Calculated properties

Crystal & Space group & Method & Result \\
\hline
HgIn8 & I4/mmm & r2SCAN & interband ε2 (0.5 eV) 51; interband ε2 (0.75 eV) 36; interband ε2 (1 eV) 28; interband ε2 (1.25 eV) 26; interband ε2 (1.5 eV) 30; interband ε2 (2 eV) 14 \\
Ba3Fe2AlO9 & No. 164 & r2SCAN+U & interband ε2 (3 eV) 7.3; interband ε2 (5 eV) 0.41 \\
Sc2Au8Al & No. 71 & r2SCAN & interband ε2 (0.5 eV) 46; interband ε2 (0.75 eV) 39; interband ε2 (1 eV) 48; interband ε2 (1.25 eV) 33; interband ε2 (1.5 eV) 27; interband ε2 (2 eV) 21 \\
LaMg2PtSi & No. 107 & r2SCAN & interband ε2 (0.5 eV) 12; interband ε2 (0.75 eV) 12; interband ε2 (1 eV) 18; interband ε2 (1.25 eV) 25; interband ε2 (1.5 eV) 28; interband ε2 (2 eV) 23 \\
Nb3V8Mo & No. 156 & r2SCAN & interband ε2 (3 eV) 20; interband ε2 (5 eV) 12 \\
Pd7SnAs2 & No. 139 & r2SCAN & interband ε2 (3 eV) 9.5; interband ε2 (5 eV) 6.1 \\
rock-salt ZrC & Fm-3m & r2SCAN & interband ε2 (0.5 eV) 31; interband ε2 (0.75 eV) 32; interband ε2 (1 eV) 25; interband ε2 (1.25 eV) 20; interband ε2 (1.5 eV) 18; interband ε2 (2 eV) 15 \\
Hf2Pt4Zn3 & No. 12 & r2SCAN & interband ε2 (3 eV) 16; interband ε2 (5 eV) 10 \\
ordered W0.5Mo0.5C & No. 25 & r2SCAN & interband ε2 (3 eV) 24; interband ε2 (5 eV) 13 \\
ZrTeSe & No. 12 & r2SCAN+rVV10 & interband ε2 (3 eV) 4.5; interband ε2 (5 eV) 11 \\
LaZnBi2 & I4/mmm & r2SCAN+rVV10 & interband ε2 (3 eV) 19; interband ε2 (5 eV) 6.1 \\
SrNiIn4 & No. 63 & r2SCAN & interband ε2 (3 eV) 12; interband ε2 (5 eV) 4.9 \\
MgRh6B5 & No. 12 & r2SCAN & interband ε2 (3 eV) 13; interband ε2 (5 eV) 11 \\
TiPd8Al2 & No. 71 & r2SCAN & interband ε2 (0.5 eV) 54; interband ε2 (0.75 eV) 40; interband ε2 (1 eV) 31; interband ε2 (1.25 eV) 28; interband ε2 (1.5 eV) 34; interband ε2 (2 eV) 30 \\
Nb3Ni2Pt3 & No. 71 & r2SCAN & interband ε2 (3 eV) 19; interband ε2 (5 eV) 11 \\
Ti5C4N & Immm & r2SCAN & interband ε2 (3 eV) 17; interband ε2 (5 eV) 11 \\
LaHfPt & No. 129 & r2SCAN & interband ε2 (0.5 eV) 23; interband ε2 (0.75 eV) 18; interband ε2 (1 eV) 14; interband ε2 (1.25 eV) 16; interband ε2 (1.5 eV) 20; interband ε2 (2 eV) 19 \\
Ti2RhGa2 & No. 127 & r2SCAN & interband ε2 (3 eV) 16; interband ε2 (5 eV) 6.4 \\
LaAuSn2 & No. 11 & r2SCAN & interband ε2 (3 eV) 18; interband ε2 (5 eV) 7.1 \\
Y3IrS2 & No. 139 & r2SCAN & interband ε2 (3 eV) 8.9; interband ε2 (5 eV) 7.3 \\
LaY2RhAl3Si2 & No. 38 & r2SCAN & interband ε2 (0.5 eV) 15; interband ε2 (0.75 eV) 13; interband ε2 (1 eV) 19; interband ε2 (1.25 eV) 20; interband ε2 (1.5 eV) 22; interband ε2 (2 eV) 21 \\
Sr3Pt4Ga4 & No. 71 & r2SCAN & interband ε2 (3 eV) 7.3; interband ε2 (5 eV) 3.9 \\
ordered V2W0.5Mo2.5 & No. 123 & r2SCAN & interband ε2 (0.5 eV) 51; interband ε2 (0.75 eV) 34; interband ε2 (1 eV) 32; interband ε2 (1.25 eV) 35; interband ε2 (1.5 eV) 32; interband ε2 (2 eV) 27 \\
V2Ru3Ir3 & Pm & r2SCAN & interband ε2 (0.5 eV) 124; interband ε2 (0.75 eV) 59; interband ε2 (1 eV) 39; interband ε2 (1.25 eV) 47; interband ε2 (1.5 eV) 48; interband ε2 (2 eV) 46 \\
Pt3AgB & No. 187 & r2SCAN & interband ε2 (3 eV) 12; interband ε2 (5 eV) 6.8 \\
Ca3Ni4B4N3 & No. 139 & r2SCAN & interband ε2 (3 eV) 8.4; interband ε2 (5 eV) 4.7 \\
ZrRhPt6 & No. 123 & r2SCAN & interband ε2 (3 eV) 18; interband ε2 (5 eV) 8.0 \\
Fe5B3 & No. 140 & r2SCAN & interband ε2 (0.5 eV) 64; interband ε2 (0.75 eV) 50; interband ε2 (1 eV) 38; interband ε2 (1.25 eV) 29; interband ε2 (1.5 eV) 22; interband ε2 (2 eV) 19 \\
Nb2Pd9Pt & No. 123 & r2SCAN & interband ε2 (3 eV) 23; interband ε2 (5 eV) 6.0 \\
ZrTiRu & P4/nmm & r2SCAN & interband ε2 (0.5 eV) 91; interband ε2 (0.75 eV) 34; interband ε2 (1 eV) 25; interband ε2 (1.25 eV) 29; interband ε2 (1.5 eV) 27; interband ε2 (2 eV) 26 \\
Ti4NiSi & P4/mcc & r2SCAN & interband ε2 (0.5 eV) 79; interband ε2 (0.75 eV) 51; interband ε2 (1 eV) 46; interband ε2 (1.25 eV) 31; interband ε2 (1.5 eV) 26; interband ε2 (2 eV) 20 \\
MnCo2InC & No. 123 & r2SCAN & interband ε2 (3 eV) 12; interband ε2 (5 eV) 11 \\